Computed values

zinc-blende gallium nitride (#216), uniaxial strain ε = +0.75% along [111] / HSE06 / calculated band-gap energy: 2.95 eV; vs experiment: unstrained GaN (zincblende, F-43m): band gap = 3.3 eV (low temperature)
ordered GaP₀.₇₅Sb₀.₂₅ (#121) / r2SCAN (remark: without LO-TO splitting) / maximum zone-center phonon frequency (no LO-TO splitting): 368 cm-1
Ge3N4 (P31c), +3.6% biaxial strain in the (11-20) plane, other dimensions held / PBEsol / calculated band-gap energy: 1.50 eV
Au₄S₄IBr₃ (#1) / PET-MAD-S 1.6+D3(BJ) (machine-learned potential) / formation enthalpy: -0.24 eV atom⁻¹
Al₅N₂P₂As (#160), uniaxial strain ε = -2% along [11̄00] / LDA / density of electronic states g(E) within roughly 0.2 eV on either side of the Fermi level: 0.063 states/eV per atom
ZrTa₂Pd₃Zn₆ (#44) / PBEsol / lowest zone-center optical phonon frequency (negative if imaginary): 32.70 cm-1
YSc4 (I4/mmm) / PBEsol / density of electronic states g(E) within roughly 0.2 eV on either side of the Fermi level: 1.802 states/eV per atom / Voigt–Reuss–Hill shear modulus: 24.05 GPa / VRH Young's modulus: 62.34 GPa / elastic stiffness constant C11: 90.48 GPa / elastic stiffness constant C12: 19.20 GPa / elastic stiffness constant C13: 43.04 GPa
Au₃Cd (#221) / PBEsol / density of electronic states g(E) within roughly 0.2 eV on either side of the Fermi level: 0.312 states/eV per atom / intraband plasma frequency ω_p (isotropic average): 8.275 eV / product of resistivity and electron mean free path, averaged over directions: 8.992 10⁻¹⁶ Ω m²